Q: What does r²SCAN give for a (100) slab of CaBi2O6 (P4_2/mnm) (O termination above 2 O and CaBi2)?
A: The O surface-atom displacement along the outward normal, referenced to the slab center is 0.09 Å.